DFT results

Q: What does DFT-r2SCAN give for the (010) face of uranium silicide USi (space group Pnma) (5.2 Å thick layer)?
A: The DOS near EF (about ±0.2 eV) is 1.101 states/eV per atom, the spin polarization near the Fermi level is 45.80 % and the largest local spin magnetic moment μ_spin is 2.229 μB.

Q: What does vdW-DF3-opt1 give for Au2GeBi2 (space group P-1)?
A: The DOS near EF (about ±0.2 eV) is 0.415 states/eV per atom.

Q: What does DFT (LDA) give for the (110) face of Ca-Y-Cu-Ga compound CaYCu2Ga4 (space group Amm2) (8.9 Å thick layer) (remark: doubtful)?
A: The DOS near EF (about ±0.2 eV) is 0.408 states/eV per atom.

Q: What does optB86b-vdW give for the magnesium lanthanum iridium silicide MgLaIrSi2 (space group I-4m2)?
A: The DOS near EF (about ±0.2 eV) is 0.464 states/eV per atom.